Task: estimate the HSE06 result for an O vacancy with added H and F near the interface of GeO2 on Ge(001) (0.4 Å into the amorphous GeO2 from interface 1) (remark: one site in one model; this method missed its lab check).
Answer: isotropic part of the 73Ge hyperfine tensor at the atom with the largest spin, charge state +1 -221.6 MHz

Task: estimate the rev-vdW-DF2 result for the bond-breaking step MoOF4* → MoOF3* + F* on aluminum-precovered molybdenum (110), 14.3 Al nm⁻² (A = 1.12 nm²) (remark: this method missed its lab check on clean surfaces' barriers; an adsorbed state may be short-lived; it may split as it lands).
Answer: intrinsic activation energy of the surface step, from the adsorbed reactant 0.22 eV

Q: What does harmonic transition-state theory on RPBE//rev-vdW-DF2 give for the reaction Rh(EtCp)(cod)* + O* → Rh(cyclo[C(CHCH3)CHCHCHCH])(cod)* + OH* on Rh(211) (cod: 1,5-cyclooctadiene) (remark: a bond is so stretched that an adsorbate may be little more than its pieces; an adsorbate's ring lies on the surface, and has nearly left its metal; the barrier may be far too high, as the path may not begin at the reactant's lowest pose)?
A: The log₁₀(k_−1/s⁻¹), reverse step, per site with θ = 1 for each reacting adsorbate, T = 300 °C is -14.1.

Task: estimate the rev-vdW-DF2 result for the reaction Al(C2H5)(acac)* → Al(C2H5)* + acac* on Al/Cu-terminated η2-CuAl(001) (axes b < c < a) (acac: acetylacetonate).
Answer: TS Al···O distance (bond cleavage) 3.10 Å, rigid-slab imaginary frequency at the first-order saddle point, given as a positive number 49 cm-1 and zero-point energy correction to the forward activation energy -0.03 eV

Task: estimate the r2SCAN+rVV10//rev-vdW-DF2 result for IrF6 adsorbed on Ir(211) precovered with 11.0 F per nm² (1.09 nm² cell) (remark: the same calculation in rev-vdW-DF2 missed its lab check on clean surfaces; the layer rearranges into a higher form than its reference, and a lower one may exist; an adsorbed state may be short-lived; it binds differently on the clean surface).
Answer: change in adsorption energy relative to the clean surface (positive = weaker binding) 2.09 eV

Task: estimate the RPBE//r2SCAN+rVV10 result for the reaction Hf(HCOO)4* → Hf vacancy + Hf(HCOO)4(g) at a top Hf atom (originally bonded to 6 F; already out on the surface, 6.3 Å from its lattice site) on fluorinated monoclinic HfO2(-111), with 18.3 F per nm² (in a rebuilt form of the surface, 1.31 nm² cell) (remark: not checked against measurements; the last uptake includes an O atom's return to its site; the surface has many rebuilt forms, and lower ones may exist; the surface is metastable, as it has a lower form).
Answer: energy required for desorption of the etch product 0.77 eV

Task: estimate the r2SCAN on HSE06 geometries result for a Ga–Be defect pair (Ga_Si–Be_Si) in 4H-SiC (4H polytype, charge 0, spin 1/2, on the hexagonal site of Si and the hexagonal site of Si, about C1 symmetry, nucleus: Si with 4 C at 1.85 to 1.91 Å, 1.85 Å from the atom with the most spin) (remark: not fully relaxed; probably depends on the cell's size; the isotropic part lacks core polarization).
Answer: isotropic hyperfine constant a(²⁹Si) 10.8 MHz and b(²⁹Si) (A∥ = a + 2b) -0.66 MHz

Task: estimate the r2SCAN ΔSCF on r2SCAN+rVV10 geometries result for a Ga atom (in a molecule with no bond to the surface; bonded to C) of intact adsorbed GaMe on α-cristobalite SiO2(101) slab with single (Q3) silanols at a coverage of 4.9 nm⁻² (coverage 0.61 × 10¹⁴ cm⁻²) (remark: not checked against measurements; at best metastable, as a reacted form is lower).
Answer: core-level Ga 2p3/2 binding-energy shift (relative to Ga bonded to C in gaseous GaMe) -1.62 eV, initial-state part of the Ga 2p3/2 shift (relative to Ga bonded to C in gaseous GaMe) -0.42 eV and final-state (screening) part of the Ga 2p3/2 shift (relative to Ga bonded to C in gaseous GaMe) -1.20 eV

Q: What does r2SCAN+rVV10 give for the reaction OH* + MeOH → OMe* + H2O (surface group's replacement) on hydroxylated (010) surface of β-Ga2O3 with terminal and bridging OH densities of 5.8 and 5.8 nm⁻², respectively (surface supercell of 1.37 nm²)?
A: The TS distance between the H and O atoms that become bonded is 1.13 Å, the TS distance between the Ga and O atoms that become bonded is 1.96 Å, the TS bond length of the O–H bond that is cleaved is 1.31 Å, the TS bond length of the Ga–O bond that is cleaved is 2.22 Å and the lower-bound estimate of the transition structure's imaginary frequency is 421 cm-1.

Task: estimate the r2SCAN+rVV10 result for a C atom (bonded to 3 F and C) of intact adsorbed CF3COOH on fluorinated m-HfO2(-111) at a coverage of 18.3 F atoms nm⁻² (coverage 0.76 × 10¹⁴ cm⁻²) (remark: the surface is metastable, as it has a lower form; a bond of the surface opens).
Answer: smallest bond length d(C–F) 1.32 Å, length of the longest carbon–fluorine bond 1.34 Å, C-C bond distance 1.55 Å and vertical distance above the highest heavy atom of the adsorbate-free surface 2.1 Å

Q: What does RPBE//rev-vdW-DF2 give for the reaction SiH3Cl* → SiH3* + Cl* on Si-terminated tetragonal MoSi2(112) precovered with 3.6 (Cp) per nm² (A = 1.65 nm²) (remark: the barrier may be too high, as the path starts above the reactants' lowest state; the layer rearranges into a higher form than its reference, and a lower one may exist; the search may have missed a lower arrangement of the layer; the clean surface's cell may differ in width)?
A: The transition-state destabilization relative to the clean surface, both energies referenced to the gas (positive = less stable) is 1.44 eV.

Q: What does HSE06 give for O_i in the interfacial region of Al2O3 on Si(001) (0.6 Å into the Si from interface 2, the lower (001) face of Si against Al2O3, bonded to 2 Si at charge 0, bonded to 2 Al at charge -2) (remark: one site in one model; a metastable level; not converged with the cell's size; its depth differs with its charge; this method missed its lab check)?
A: The -1/-2 CTL with respect to the VBM of Si is 0.57 eV, the EC − Et (-1/-2, Si) is 0.56 eV, the (-1/-2) charge transition level above the VBM of amorphous Al2O3 is 4.00 eV and the trap level (-1/-2) below EC of a-Al2O3 is 1.44 eV.

Q: What does HSE06 give for a Mg–Cl defect pair (Mg_Cu–Cl_O) in cuprite Cu2O (most stable geometry for each charge state) (remark: the supercell may bias an open shell's anisotropy; not checked against measurements)?
A: The biaxial strain coefficient of the defect formation energy ((001) plane, tensile positive), lowest value over all orientations, charge state -1, Fermi energy at the valence-band edge is -104 meV/%, the maximum dE_f/dε over defect orientations for biaxial tensile strain in the (001) plane, q = -1, EF at the VBM is 83 meV/%, the strain derivative of the defect formation energy for uniaxial stress along [110] (tensile strain positive), charge state -1, EF at the VBM, minimum over defect orientations is -60 meV/% and the formation energy change per unit tensile strain under [110] uniaxial stress, highest value over orientations, q = -1, EF at the valence band maximum is 44 meV/%.

Q: What does binary-encounter-Bethe (BEB) theory on G0W0 levels//ωB97X-D3(BJ) give for gaseous InMeCl (name: chloro(methyl)indium) (remark: not checked against measurements)?
A: The electron collisional ionisation rate coefficient in a Maxwellian plasma with kT_e = 2 eV is 4.9e-16 m³/s, the electron collisional ionisation rate coefficient in a Maxwellian plasma with kT_e = 3 eV is 3.4e-15 m³/s, the electron collisional ionisation rate coefficient in a Maxwellian plasma with kT_e = 5 eV is 1.9e-14 m³/s and the electron collisional ionisation rate coefficient in a Maxwellian plasma with kT_e = 10 eV is 8.9e-14 m³/s.

Task: estimate the rev-vdW-DF2 result for the reaction AlF* + H* → Al* + HF* on Al-terminated Ni2Al3(10-11) (remark: this method puts whole depositions too far uphill).
Answer: ΔrE for separately adsorbed species 1.93 eV

Task: estimate the r2SCAN-D4//ωB97X-D3(BJ) result for the pre-reaction complex of the gas-phase protonolysis Hf(N(CH3)2)4 + HCOOH → Hf(N(CH3)2)3(HCOO) + HN(CH3)2 (multiplicity = 1) (remark: not checked against measurements).
Answer: ΔH(298 K) relative to separated reactants -49.0 kJ mol⁻¹